monoclinic Ga<sub>2</sub>O<sub>3</sub>, Mg–F defect pair (Mg<sub>Ga</sub>–F<sub>O</sub>), lowest-energy structure taken separately for each charge
functional: DD-r²SCAN
remark: the supercell may bias an open shell's anisotropy; not checked against measurements
lowest principal value of the elastic dipole (positive if it expands the crystal) (charge +1, Fermi level at the valence band top): 3.9 eV
middle principal value of the elastic dipole (positive if it expands the crystal) (charge +1, Fermi level at the valence band top): 6.3 eV
highest principal value of the elastic dipole (positive if it expands the crystal) (charge +1, Fermi level at the valence band top): 7.9 eV

gaseous MoO(OMe)2, name: dimethoxooxomolybdenum
functional: binary-encounter-Bethe (BEB) theory on Hartree-Fock orbitals with an ωB97M-V threshold
remark: not checked against measurements; Hartree-Fock's electronic state may differ from DFT's; a ground state's spin is unsure
electron-impact ionization rate coefficient (Maxwellian electrons, kT = 2 eV): 5.9e-16 m³/s
electron-impact ionization rate coefficient (Maxwellian electrons, kT = 3 eV): 3.4e-15 m³/s
electron-impact ionization rate coefficient (Maxwellian electrons, kT = 5 eV): 1.8e-14 m³/s
electron-impact ionization rate coefficient (Maxwellian electrons, kT = 10 eV): 9.2e-14 m³/s

Cl on the Al site at the Σ3 (112)[1-10] symmetric tilt grain boundary of CsCl-type RuAl, solute coverage 1.15 atoms/nm²
functional: PBEsol + Landauer transport
remark: the same calculation in r2SCAN missed its lab check on pure metals' clean boundaries; may not be converged
specific resistance added to the clean boundary's: 0.107 fΩ m²
specific resistance: 0.729 fΩ m²
mean electron reflection probability: 49.9 %
Landauer conductance per area: 0.6842 ×10¹⁵ S/m²

β-Si3N4(0001) with 6.0 NH2 and 6.0 NH per nm², band of the symmetric N-H stretch of NH2 bonded to Hf and Si (one mode per cell) at the reacting site after the step N-H* + Hf(NMe2)4 → N-Hf(NMe2)3* + HNMe2, 1.5 nm² cell
functional: r²SCAN+rVV10
remark: the product may have lower forms
mean length of the stretching bonds: 1.017 Å
Cartesian force constant between the bond's two atoms (along the bond): 39.7 eV/Å²

aminated m-HfO<sub>2</sub>(001) with 3.8 bridging NH<sub>2</sub>/nm² and 3.8 bridging OH/nm², C atom (in C5H7O2; bonded to O and 2 C; one of 2 alike) of reacted acetylacetone (enol) (split into C5H7O2 (on Hf) and H (on N)), at a coverage of 0.95/nm²
functional: r²SCAN on r²SCAN+rVV10 geometries
remark: the surface is metastable, as it has a lower form; other products may be lower; less sure, as electrons probably drifted into a level that the hole pulls down
Bader charge of C (with the core hole, counting its charge): -0.46 e
adsorbate's gain of Bader electrons with the core hole (which overstates the charge transfer): 0.26

gas-phase protolysis CuCl + HN(CH3)2 → Cu(N(CH3)2) + HCl
functional: collision-limit rate theory on r²SCAN-D4//ωB97X-D3(BJ)
remark: the same calculation in ωB97M-V missed its lab check on rates; no saddle was found, and the real rate may be far lower; the pair may be trapped as a complex
log10 of an upper bound on the rate constant in cm³ molecule⁻¹ s⁻¹ (100 °C, high-pressure limit): -27.6
log10 of an upper bound on the rate constant in cm³ molecule⁻¹ s⁻¹ (200 °C, high-pressure limit): -23.8
log10 of an upper bound on the rate constant in cm³ molecule⁻¹ s⁻¹ (300 °C, high-pressure limit): -21.2
log10 of an upper bound on the rate constant in cm³ molecule⁻¹ s⁻¹ (400 °C, high-pressure limit): -19.4

the gas-phase dissociative ionization e⁻ + Si(tBu)Cl3 → Si(tBu)Cl2⁺ + Cl + 2 e⁻
functional: B2GP-PLYP-D3(BJ)//ωB97X-D3(BJ)
remark: not checked against measurements
thermochemical threshold energy at 0 K: 11.72 eV

CpH adsorbed on Al/Ni-terminated NiAl(110) precovered with 6.4 Al(CH3) per nm², 0.94 nm² cell
functional: RPBE//rev-vdW-DF2
remark: the same calculation in rev-vdW-DF2 missed its lab check on clean surfaces; it binds differently on the clean surface
change in adsorption energy from the clean surface (positive if weaker): -0.39 eV

gas-phase reaction e + BH(CO) → B(CO) + H⁺ + 2e
functional: PBE0-D3(BJ)//ωB97X-D3(BJ)
remark: not checked against measurements
thermochemical threshold energy at 0 K: 17.96 eV

gaseous Zr(OMe)4(CO)⁻, doublet, anion of: carbonyltetramethoxozirconium
functional: ωB97X-D3(BJ)
Hirshfeld charge on the Zr atom: 0.69 e
least positive Hirshfeld charge on one methoxo ligand: -0.34 e
most positive Hirshfeld charge on one methoxo ligand: -0.32 e
Hirshfeld charge on the carbonyl ligand: -0.35 e
Hirshfeld spin population on the Zr atom: 0.21
Hirshfeld spin population on each methoxo ligand: 0.02

free pair of neutral iodine and barium atoms, lowest-lying state found, measured from the free-atom dissociation limit
functional: scalar-relativistic CCSD(T)
remark: not checked against measurements
interaction energy (1.6 Å apart): 46.44 eV
interaction energy (1.8 Å apart): 23.38 eV
interaction energy (2 Å apart): 10.58 eV
interaction energy (2.2 Å apart): 3.640 eV
interaction energy (2.4 Å apart): -0.098 eV
interaction energy (2.6 Å apart): -2.045 eV

InP in F-43m, cleavage on the (110) plane
functional: DFT-r2SCAN
remark: this method missed its lab check; leaves out plastic flow and lattice trapping
Griffith mode-I fracture toughness (lowest over the crack front's directions): 0.357 MPa m^0.5
Griffith mode-I fracture toughness (highest over the crack front's directions): 0.387 MPa m^0.5

free pair of neutral phosphorus and rhenium atoms, most stable electronic state found
functional: scalar-relativistic r²SCAN
highest occupied orbital energy (0.25 Å apart): -4.51 eV
highest occupied orbital energy (0.3 Å apart): -3.32 eV
highest occupied orbital energy (0.35 Å apart): -4.04 eV
highest occupied orbital energy (0.4 Å apart): -3.56 eV
highest occupied orbital energy (0.45 Å apart): -4.88 eV
highest occupied orbital energy (0.5 Å apart): -4.70 eV

monolayer GeSe in the SnS structure, at +2% strain along the zigzag axis with the other axis held, in a form with no polar shift, on the polar form's lattice
functional: DFT-PBEsol
remark: not checked against measurements
energy relative to the polar form: 33.84 meV per 4-atom cell

clean TiC(100) versus amorphous HfO<sub>2</sub> with a surface OH density of 6.7 per nm², initial uptake of MoO2Cl2 with no inhibitor, precursor partial pressure 10 Pa
functional: transition-state theory on rev-vdW-DF2//r²SCAN+rVV10 (no better than guessing on published processes)
remark: this method missed its lab check on sticking probabilities; first steps on ideal surfaces, not a film's selectivity; one patch of a glass that a learned potential made; the limits are for a further step that takes 1 s or no time; this approach missed its lab check on selectivity; uptake on TiC(100) may be too high
lower limit of log10 of the uptake rate on TiC(100) over that on HfO2 (550 °C): -3.9
upper limit of log10 of the uptake rate on TiC(100) over that on HfO2 (550 °C): 0.4

Ce-doped polar orthorhombic HfO<sub>2</sub> (Pca2₁) with Ce on 6.25% of cation sites, stress-free, single Hf<sub>30</sub>Ce<sub>2</sub>O<sub>64</sub> special quasirandom structure, collective polarization reversal through the nonpolar tetragonal intermediate
functional: DFT-r2SCAN
remark: the same calculation in r2SCAN+rVV10 missed its lab check; real films switch at far lower fields
intrinsic coercive field from the path's steepest slope (forward): 16.8 MV/cm
intrinsic coercive field from the path's steepest slope (backward): 16.5 MV/cm

HBr/t-WSi<sub>2</sub>(112) (Si-terminated)
functional: detailed balance with unit sticking on rev-vdW-DF2
remark: this method missed its lab check on binding energies
log10 of the desorption rate constant in s⁻¹ (200 °C): 11.5
log10 of the desorption rate constant in s⁻¹ (300 °C): 11.9
log10 of the desorption rate constant in s⁻¹ (400 °C): 12.2

ferroelectric t-BaTiO<sub>3</sub>(001) (P4mm) between (001)-oriented platinum plates with no voltage across them, 13 cation planes thick, ending in BaO, fcc Pt strained to fit the film, abrupt single-domain model
functional: PBEsol on r²SCAN+rVV10 geometries
remark: not checked against measurements
out-of-plane electric field in the film (negative if it opposes the polarization): 1.5 MV/cm

acid hydrolysis of the Si–F bond in SiH(SiH<sub>3</sub>)<sub>2</sub>–F (a cluster model of halogen-etched silicon) by H<sub>3</sub>O⁺ in aqueous solution, 3 additional explicit H₂O, etchant at 1 mol L⁻¹, associative reaction path
functional: ωB97M-V/SMD//B3LYP-D4
remark: this method missed its lab check; no saddle was found, so a constrained structure stands in for it; probably too high, as the hydronium must stay beside the bond
electronic energy of the first transition state relative to the separated reactants (Si-O forms): 13.7 kJ/mol

gas-phase dissociative electron attachment e⁻ + InCl3(OMe2) → InCl3⁻ + Me2O
functional: B2GP-PLYP-D3(BJ)//ωB97X-D3(BJ)
remark: not checked against measurements
thermochemical threshold energy at 0 K: -1.34 eV

an adlayer of NH3 on Ni-terminated δ-Ni2Si(100) (axes b < a < c), 1.05 nm² cell
functional: rev-vdW-DF2
work function (3.8 per nm²): 2.12 eV
mean Bader charge per adsorbate (3.8 per nm²): 0.06 e
work function (4.8 per nm²): 2.13 eV
mean Bader charge per adsorbate (4.8 per nm²): 0.03 e
work function (5.7 per nm²): 2.19 eV
mean Bader charge per adsorbate (5.7 per nm²): 0.01 e

Zr2Si in I4/mcm, Si on Zr's site paired with one Zr vacancy
functional: RPBE + transition-state theory with r²SCAN vibrations
remark: the same calculation in r2SCAN missed its lab check on diffusion in compounds; its lowest form is Si vacancy plus 2 × Si on Zr's site; a lower path may exist
log10 of the defect's own diffusion coefficient in cm²/s at 300 °C (along c): -14.9

surface reaction WO(N(CH<sub>3</sub>)<sub>2</sub>)(ads) → W(N(CH<sub>3</sub>)<sub>2</sub>)(ads) + O(ads) on W(110)
functional: r²SCAN+rVV10//rev-vdW-DF2
remark: this method puts whole depositions too far uphill
reaction energy (each species adsorbed separately): 0.36 eV

gaseous Zn(Me-amd), name: (N,N'-dimethylacetamidinato)zinc
functional: ωB97X-D3(BJ)
Hirshfeld charge on the Zn atom: 0.24 e
Hirshfeld charge on the N,N'-dimethylacetamidinato ligand: -0.24 e
Hirshfeld spin population on the Zn atom: 0.85
Hirshfeld spin population on the N,N'-dimethylacetamidinato ligand: 0.15

polar orthorhombic (Pca21) Hf<sub>0.5</sub>Zr<sub>0.5</sub>O<sub>2</sub> with Ga on 6.25% of the cation sites and compensating vacancies on 1.56% of the O sites, coherently strained (111) film, +2% biaxial, disorder represented by one Hf<sub>15</sub>Zr<sub>15</sub>Ga<sub>2</sub>O<sub>63</sub> quasirandom cell, single ferroelectric domain, 1-axis long, 3-axis parallel to the fluorite-referenced polarization
functional: DFT-PBEsol
remark: not checked against measurements
elastic constant C11: 258 GPa
elastic constant C22: 339 GPa
elastic constant C33: 359 GPa
elastic constant C23: 110 GPa
elastic constant C13: 72 GPa
elastic constant C12: 86 GPa

gaseous NbO2Br⁺, doublet, cation of: bromodioxoniobium
functional: ωB97X-D3(BJ)
zero-point energy: 0.164 eV

oxidation of the Ga–P bond in Ga(OH)<sub>2</sub>(H<sub>2</sub>O)-PH<sub>2</sub> (a cluster model of GaP) by aqueous H<sub>2</sub>O<sub>2</sub> in the presence of H<sub>3</sub>O⁺, extra explicit H2O: 3, etchant: 1 M and preassociated, oxidation: multistep
functional: ωB97M-V/C-PCM//B3LYP-D4
remark: this method missed its lab check; includes the metal's uptake of water; the metal may hold too few waters
Gibbs energy of the fourth transition state relative to the separated reactants (2 H transfers, 25 °C): -342.4 kJ/mol
Gibbs energy of the fourth intermediate relative to the separated reactants (with the bond whole and a new group other than water on the metal after the oxidant has split, 25 °C): -363.5 kJ/mol
Gibbs energy of the fifth transition state relative to the separated reactants (Ga-P breaks, 25 °C): -366.2 kJ/mol
Gibbs energy of the product complex relative to the separated reactants (25 °C): -390.8 kJ/mol

In2O3 (Ia-3) with Ge on 3.12% of the In sites (9.5×10²⁰ cm⁻³), periodic array of neutral dopants, site beside 6 O, at the undoped r2SCAN lattice, site symmetry -3, no spin-orbit coupling
functional: DFT-r2SCAN
remark: not checked against measurements; another form is close in energy, and other methods may prefer it
number of free electrons per dopant: 1

self-trapped holes (peroxide, charge state +2) in amorphous Ga-Zn-O (Ga:Zn = 1:2), within a few Å of an O site at E<sub>V</sub>, initial d(O–Zn) = 1.81, 1.89, 1.89 Å
functional: DD-PBE0
remark: a learned potential made the glass; not checked against measurements, and a related check on crystals missed; one site in one model
transition level below conduction band (+2/0): 2.54 eV
transition level above valence band (+2/0): 1.49 eV

gas-phase reaction MoOBr4 + NH3 → MoOBr3(NH2) + HBr
functional: ωB97M(2)//ωB97M-V
remark: not checked against measurements; the program warned about an electronic state; the barrier from the reactants' complex may be much higher
activation enthalpy at 298 K (one step, from separated reactants): 50.4 kJ/mol

a shorted capacitor of wurtzite Al0.67Sc0.33N (0001) between TiN(001) electrodes, 8 cation planes thick, ordered alloy with zigzag chains of the rarer cation, rock-salt TiN strained to fit the film, abrupt single-domain model
functional: TASK on r²SCAN+rVV10 geometries
remark: the same calculation in r2SCAN+rVV10 missed its lab check; the electrode is strained by up to 5.6%; a band edge is near the Fermi level in r2SCAN+rVV10, so carriers may spill into the film; includes any change in the interface's bonding
change in the electron barrier on polarization switching (pointing away from the electrode minus toward it): 1.22 eV

BeO in P6<sub>3</sub>mc, No. 186, inversion domain boundary of the type IDB* on (10-10), in-plane biaxial strain of +2% (positive = tensile)
functional: DFT-r2SCAN
expansion normal to the fault: 0.015 Å